Computed values

When a surface Hf atom (bonded to 6 O, and to N of the adsorbate; 1.1 Å below the adsorbate-free surface's top heavy atom) beside intact adsorbed HNMe2 on bare, unpassivated (-111) surface of the monoclinic polymorph of HfO2 (surface concentration Γ = 0.76 nm⁻²) is calculated with HSE06 ΔSCF on r2SCAN+rVV10 geometries (remark: its lab check passed, but had no case like this; its calibration, in a metal, may not carry over; less sure for a transition metal in a compound), the BE(Hf 4f7/2) relative to E_vac of the surface prior to adsorption (single-line experimental calibration) is 21.73 eV.